Computed values

Ag12Sn3Sb (space group Pmm2), +1.6% strain along [001], no Poisson relaxation; PET-OMat-S (machine-learned potential); energy relative to the unstrained cell 1.482 meV/atom; uniaxial stress, positive in tension 1.432 GPa
Hf6CN5 (space group P-3m1), -1% uniaxial strain along [1-100]; PBEsol; density of states within about 0.4 eV of the Fermi level 0.269 states/eV per atom; energy relative to the unstrained cell 1.411 meV/atom; uniaxial stress, positive in tension -3.976 GPa